{"compound": "CaMgC6P", "space_group": "P3m1", "system": "wavelength: 633, thickness: 10", "method": "r2SCAN, from the optical spectrum", "Drude plasma frequency [eV]": 4.25}
{"compound": "GaAsO₄", "space_group": "#20", "system": "wavelength: 1064", "method": "crystal optics for second-harmonic generation (r2SCAN's bands, shifted to HSE06's gap)", "Δn(1064 nm)": 0.005}